Computed values

the reaction CH3N* → CH3* + N* on Mo(111)
functional: r2SCAN+rVV10//rev-vdW-DF2
remark: the same calculation in rev-vdW-DF2 missed its lab check
intrinsic activation energy of the surface step, from the adsorbed reactant: 1.13 eV

the reaction cyclo[CH(O)CHCHCHCH]* → CHCHCHCHCHO* on Ru(0001)
functional: rev-vdW-DF2
remark: this method missed its lab check
intrinsic activation energy of the surface step, from the adsorbed reactant: 0.63 eV